At the transition-state theory on rev-vdW-DF2//r2SCAN+rVV10 level, the reaction [C2H2N3]* + HfCl4 → Cl* + [C2H2N3]HfCl3 at a full inhibitor layer of 1,2,4-triazole (bound by triazole + OH* → C2H2N3* + H2O; 3.4 per nm²), less one molecule per cell, on a-SiO2 (4.1 OH/nm²) (at a gas pressure of 10 Pa, in a 1.45 nm² simulation cell) (remark: not checked against measurements; one patch of a glass that a learned potential made; the slab has a lower form; with estimated vibrations) shows a lg(k/s⁻¹) for the reaction starting from the adsorbed state, 250 °C of -1.9.